We ran DFT (PBEsol) on Tl7Sn3 [C2/m] and found that its average distance from the Tl site to its 12 nearest neighbors is 3.415 Å.